Computed values

crystal	space group	functional	result
orthorhombic NiPtP	Pmn2₁	DFT (r2SCAN)	average Bader volume per Ni atom 10.5 Å³; average Bader volume per Pt atom 17.4 Å³; average Bader volume per P atom 12.6 Å³
orthorhombic C₆H₈NNaO₅	Ima2	r2SCAN+rVV10	average Bader volume per Na atom 8.2 Å³; average Bader volume per C atom 10.1 Å³; average Bader volume per O atom 17.6 Å³; average Bader volume per N atom 7.1 Å³; average Bader volume per H atom 4.5 Å³
monoclinic RbCaMnI₅	C2/c	r2SCAN+U+rVV10	average Bader volume per Rb atom 31.3 Å³; average Bader volume per Ca atom 14.7 Å³; average Bader volume per Mn atom 16.6 Å³; average Bader volume per I atom 55.9 Å³
triclinic SrAl₂(SeO₃)₄	P1̄	DFT (r2SCAN)	average Bader volume per Sr atom 17.7 Å³; average Bader volume per Al atom 3.2 Å³; average Bader volume per Se atom 14.4 Å³; average Bader volume per O atom 14.2 Å³
orthorhombic VNiB₂	Pnma	DFT (r2SCAN)	average Bader volume per V atom 8.5 Å³; average Bader volume per Ni atom 10.0 Å³; average Bader volume per B atom 7.8 Å³
orthorhombic Y₄Rh₃Zn	Pmmm	DFT (r2SCAN)	average Bader volume per Y atom 15.2 Å³; average Bader volume per Rh atom 26.7 Å³; average Bader volume per Zn atom 23.2 Å³
orthorhombic LaYAg₄	Cmmm	DFT (r2SCAN)	average Bader volume per La atom 21.9 Å³; average Bader volume per Y atom 16.6 Å³; average Bader volume per Ag atom 24.5 Å³
hexagonal ordered MnSb₀.₅As₀.₅	P6̄m2	DFT (r2SCAN)	average Bader volume per Mn atom 12.7 Å³; average Bader volume per Sb atom 28.2 Å³; average Bader volume per As atom 24.9 Å³
ZrTiTaNb	F-43m	DFT (r2SCAN)	average Bader volume per Zr atom 16.9 Å³; average Bader volume per Ti atom 13.2 Å³; average Bader volume per Ta atom 24.7 Å³; average Bader volume per Nb atom 21.7 Å³
orthorhombic Ti₄Mo₃Cu	Pmmm	DFT (r2SCAN)	average Bader volume per Ti atom 10.6 Å³; average Bader volume per Mo atom 20.9 Å³; average Bader volume per Cu atom 17.8 Å³
tetragonal NiAuZn₂	P4/mmm	DFT (r2SCAN)	average Bader volume per Ni atom 12.5 Å³; average Bader volume per Au atom 19.1 Å³; average Bader volume per Zn atom 11.3 Å³
tetragonal Y₂MgPd₂	P4/mbm	DFT (r2SCAN)	average Bader volume per Y atom 16.6 Å³; average Bader volume per Mg atom 12.7 Å³; average Bader volume per Pd atom 32.7 Å³
monoclinic KAuPTe₃	C2/m	r2SCAN+rVV10	average Bader volume per K atom 23.6 Å³; average Bader volume per Au atom 34.1 Å³; average Bader volume per P atom 19.2 Å³; average Bader volume per Te atom 39.7 Å³
orthorhombic SrSO₄	Cmcm	DFT (r2SCAN)	average Bader volume per Sr atom 16.9 Å³; average Bader volume per S atom 3.5 Å³; average Bader volume per O atom 16.7 Å³
tetragonal Lu₂BiO₂	I4/mmm	DFT (r2SCAN)	average Bader volume per Lu atom 13.8 Å³; average Bader volume per Bi atom 42.2 Å³; average Bader volume per O atom 12.6 Å³
SrSc2Pt9	R-3m	DFT (r2SCAN)	average Bader volume per Sr atom 16.5 Å³; average Bader volume per Sc atom 11.3 Å³; average Bader volume per Pt atom 19.6 Å³
orthorhombic Y₂PtAg	Pmc2₁	DFT (r2SCAN)	average Bader volume per Y atom 16.4 Å³; average Bader volume per Pt atom 32.0 Å³; average Bader volume per Ag atom 27.9 Å³
hexagonal HfNb₆Sn₆	P6/mmm	DFT (r2SCAN)	average Bader volume per Hf atom 18.2 Å³; average Bader volume per Nb atom 16.9 Å³; average Bader volume per Sn atom 25.4 Å³
triclinic C₁₄H₁₀N₂NiO₄S₄	P1̄	r2SCAN+rVV10	average Bader volume per N atom 12.8 Å³; average Bader volume per H atom 4.7 Å³; average Bader volume per Ni atom 13.0 Å³; average Bader volume per C atom 9.1 Å³; average Bader volume per O atom 17.1 Å³; average Bader volume per S atom 25.5 Å³
monoclinic Li₃Ba₂NbN₄	C2/c	DFT (r2SCAN)	average Bader volume per Li atom 3.4 Å³; average Bader volume per Ba atom 25.4 Å³; average Bader volume per Nb atom 11.8 Å³; average Bader volume per N atom 20.3 Å³
orthorhombic Sr₂GeO₄	Ama2	DFT (r2SCAN)	average Bader volume per Sr atom 17.5 Å³; average Bader volume per Ge atom 8.0 Å³; average Bader volume per O atom 16.4 Å³
Y3NiPd2	P21/m	DFT (r2SCAN)	average Bader volume per Y atom 16.5 Å³; average Bader volume per Ni atom 24.0 Å³; average Bader volume per Pd atom 28.0 Å³
tetragonal RhPdGa₂	P4/mmm	DFT (r2SCAN)	average Bader volume per Rh atom 16.6 Å³; average Bader volume per Pd atom 16.3 Å³; average Bader volume per Ga atom 11.6 Å³
NiRu2Ir2	C2/c	DFT (r2SCAN)	average Bader volume per Ni atom 9.9 Å³; average Bader volume per Ru atom 13.1 Å³; average Bader volume per Ir atom 15.2 Å³